Calculated properties

Compound & Space group & Case & Theory & Theoretical direct gap E_g,dir [eV] \\
\hline
tetragonal Zn4SSe2Te & I-42m & -3% uniaxial strain along [001] & LDA (VWN) & 1.043 \\
tetragonal Na2HgSiS4 & I-42m & -4.5% uniaxial strain along [110] & optPBE-vdW & 1.549 \\